Calculated properties

formula, system, theory, remark, E_vac − E_VBM [eV]
PtSSe, sheet, rSCAN, doubtful, 6.68